compound  symmetry  system  theory  result
trigonal Mg2CdP2  P-3m1, No. 164  -  DFT-r2SCAN  net spin moment 0.0 μB per atom
triclinic Ti2O3(CNO)2  P-1, No. 2  -  DFT-r2SCAN  high-frequency dielectric constant 4.76
PtZnGe  F-43m  -  DFT-r2SCAN  formation energy per atom -0.4 eV per atom
orthorhombic Sc2Au  Pnma, No. 62  wavelength: 633, thickness: 10  PBEsol, from the optical spectrum  Drude plasma frequency 2.04 eV